Calculated properties

When the (111) facet of spinel CdSc₂S₄ is calculated with r²SCAN, the surface formation energy is 0.84 J m-2.